Within LC-ωPBE + transition-state theory with a kT/h prefactor, a near-interface Si dangling bond with three O neighbours in SiO2 on the polar 4H-SiC surfaces (4.6 Å into the amorphous SiO2 from interface 1, the Si face, (0001), of 4H-SiC against SiO2, total charge 0, reaction: Si• + H2O → Si-OH + H) (remark: one path at one site in one model; a higher saddle may be missing; not checked against measurements) is found to have a log10 of the zero-point-corrected forward rate per second (at 125 °C) of -0.8, a log10 of the zero-point-corrected forward rate per second (at 400 °C) of 5.0, a log10 of the zero-point-corrected reverse rate per second (at 125 °C) of -11.3 and a log10 of the zero-point-corrected reverse rate per second (at 400 °C) of -1.2.